Computed values

Crystal  Space group  System  experiment  Theory  Result
Cu2 Hg1 S2 Sn1 Te2  C2, monoclinic  -  -  LDA  near-Fermi-level density of states (DOS, window half-width ≈ 0.2 eV) 0.065 states/eV per atom
Mg3 Tm1  Pm-3m, cubic  constrained to the TmIn3 lattice  -  PBEsol  near-Fermi-level density of states (DOS, window half-width ≈ 0.2 eV) 3.175 states/eV per atom; Fermi velocity averaged over the Fermi surface 1.273 10⁵ m/s; spin polarization near the Fermi level -75.98 %; largest on-site spin moment 1.284 Bohr magnetons
Cu2 Ni7  C2/m, monoclinic  constrained to the Pd7Cu2 lattice  -  AM05  near-Fermi-level density of states (DOS, window half-width ≈ 0.2 eV) 2.023 states/eV per atom; spin polarization near the Fermi level -79.94 %; largest on-site spin moment 0.675 Bohr magnetons
Fe1 Ge2 Mg6  P-62m, hexagonal  -  -  LDA  near-Fermi-level density of states (DOS, window half-width ≈ 0.2 eV) 0.472 states/eV per atom; spin polarization near the Fermi level -29.08 %; largest on-site spin moment 2.292 Bohr magnetons
β-W-type Nb3In  -  uniaxially strained by +1.5% along [110]  -  HSE06  near-Fermi-level density of states (DOS, window half-width ≈ 0.2 eV) 1.004 states/eV per atom
Fe3 Ga1  Immm, orthorhombic  -  Fe3 Ga1 (Fm-3m): ordered moment 2.18 μB (for Fe, 298 K, site D)  r2SCAN  near-Fermi-level density of states (DOS, window half-width ≈ 0.2 eV) 0.480 states/eV per atom; Fermi velocity averaged over the Fermi surface 4.683 10⁵ m/s; spin polarization near the Fermi level -35.41 %; largest on-site spin moment 2.677 Bohr magnetons
Cu1 O2  I4_1/amd, tetragonal  -  -  rev-vdW-DF2  near-Fermi-level density of states (DOS, window half-width ≈ 0.2 eV) 1.021 states/eV per atom; total-energy difference E − E_Cmcm 30.63 meV/atom
Ti6MoFe  I4/mmm  +2.25% uniaxial strain along [001]  -  AM05  near-Fermi-level density of states (DOS, window half-width ≈ 0.2 eV) 1.423 states/eV per atom